## layered hexagonal GaN alloyed with Sc (4.17% of the cation sublattice), flat layers imposed, no applied stress, one SQS realization with cell contents Ga46Sc2N48
r2SCAN+rVV10 results
remark: not checked against measurements
relative energy with respect to the wurtzite phase: 450.7 meV per formula unit

## β-Si3N4(0001) slab terminated by 6.0 NH2 and 6.0 NH per square nanometer of surface, C atom (in C4H8O; bonded to H, O and C, and to N of the surface) of reacted butanal (turned into C4H10NO (with NH2 from the slab, on Si)), at a coverage of 0.67/nm²
r2SCAN+rVV10 results
remark: other products may be lower
interatomic distance between bonded C and H atoms: 1.10 angstrom
interatomic distance between bonded C and O atoms: 1.40 angstrom
carbon–carbon bond length: 1.53 angstrom
adsorbate–surface C–N bond length: 1.46 angstrom
vertical distance above the highest heavy atom of the adsorbate-free surface: 1.2 angstrom

## amorphous indium gallium zinc oxide with an atomic ratio of In:Ga:Zn = 1:3:2, O atom (of a hydroxyl; neighbours Ga at 1.94 Å (which has 5 O), Zn at 2.00 Å (4 O); H at 0.969 Å; 0.97 Å from the defect) at interstitial H (charge -1; as a hydroxyl; nearest metals Ga at 2.4 Å, Zn at 2.5 Å, In at 3.1 Å, Ga at 3.4 Å and Zn at 3.7 Å)
r2SCAN ΔSCF results
remark: a learned potential made the glass; it may ionize in a larger cell; metals trap two of the electrons, and in HSE06 such forms are almost never as stable as charge +1; without the cell's charged background, about 0.2 eV higher per unit of positive charge
XPS chemical shift ΔEb of the O 1s level relative to its mean in the defect-free film: 1.13 eV

## amorphous SiO2 surface bearing 4.1 OH groups per nm², reaction [C4H10O2Si]H* + HfCl4 → [C4H10O2Si]HfCl3* + HCl at a full inhibitor layer of butyltrihydroxysilane (bound by Si(nBu)(OH)3 + H* → SiC4H11O2* + H2O; 2.8 per nm²), 1.45 nm² supercell
rev-vdW-DF2//r2SCAN+rVV10 results
remark: not checked against measurements; one patch of a glass that a learned potential made; the slab has a lower form
TS energy relative to separated reactants: -0.63 eV
transition-state energy relative to the adsorbed state: 0.72 eV
energy change of reaction from isolated reactants to adsorbed products: -0.79 eV
reaction energy from the separated reactants to the separated products: -0.44 eV

## underdense amorphous InGaZnO4 of density 5.24 g/cm³, Zn atom (bonded to 4 O at 1.94 to 2.05 Å), quenched structure 1, no defects
r²SCAN results
remark: such values missed their lab check; a learned potential made the glass
QCC C_Q for Zn-67: 20.5 MHz
EFG tensor asymmetry: 0.53

## bare (100)-oriented silicon surface with asymmetric dimers in a primitive (2×2) pattern, Ta atom (bonded to 5 N) of intact adsorbed Ta(NMe2)5, at a coverage of 0.85/nm²
r2SCAN+rVV10 results
remark: partly dissociated, with a bond stretched by over 18%; at best metastable, as a reacted form is lower
Ta-N bond length (min): 1.93 angstrom
longest Ta-N bond distance: 2.47 angstrom
vertical distance above the highest heavy atom of the adsorbate-free surface: 2.8 angstrom

## Cl(ads) on NiAl(110), Al/Ni-terminated
detailed balance with unit sticking on r2SCAN+rVV10//rev-vdW-DF2 results
remark: the same calculation in rev-vdW-DF2 missed its lab check on binding energies
log10(k_des/s⁻¹) at 200 °C: -22.3
log10(k_des/s⁻¹) at 300 °C: -15.9
log10(k_des/s⁻¹) at 400 °C: -11.5

## BCl3 bound to hydroxylated α-Al2O3(0001), areal density of bridging OH 15.3/nm², 0.73 intact molecules per nm²
r2SCAN+rVV10 results
remark: a bond of the surface opens
net charge of the adsorbed species by Bader partitioning: 0.01 e
vacuum energy level shift on adsorption: 1.22 eV

## 4-formula-unit perovskite SrTiO3 cell containing 1 Ti in place of Sr and 1 vacant Sr site, stress-free P1 cell, most stable ordering found, pseudocubic frame with a ≤ b ≤ c
r2SCAN+rVV10 results
remark: not checked against measurements; omits the quantum motion that keeps real SrTiO3 non-polar; includes local shifts around the defects
mean Ti polar displacement along the a axis: 0.116 angstrom
mean polar off-centring of titanium along the b axis: 0.088 angstrom
average c-axis polar displacement of titanium atoms: 0.495 angstrom
ionic contribution to the polarization based on formal charges: 75.3 μC cm⁻²

## Mo(110) (clean surface), Cl atom (bonded to Si) of intact adsorbed SiH2Cl2, at a coverage of 0.89/nm²
r2SCAN+rVV10 results
remark: at best metastable, as a reacted form is lower
interatomic distance between bonded Cl and Si atoms: 2.06 angstrom
vertical distance above the highest heavy atom of the adsorbate-free surface: 3.8 angstrom

## indium gallium oxide (amorphous, 1 In per 1 Ga), O atom (bonded to 3 In and 1 Ga; 2.93 Å from the defect) at interstitial H (charge +1; as a hydroxyl; nearest metals Ga at 2.5 Å, Ga at 2.6 Å, In at 2.7 Å, In at 3.0 Å and In at 3.0 Å)
LAK on r2SCAN geometries results
remark: such values missed their lab check; a learned potential made the glass
¹⁷O quadrupole coupling C_Q (eQV_zz/h): 2.94 MHz

## single gas-phase pair of neutral Se and I atoms, lowest state identified, spin-unrestricted SCF
scalar-relativistic LDA results
remark: unlike r2SCAN's
net number of unpaired electrons at 0.35 Å: 1
net number of unpaired electrons at 0.7 Å: 1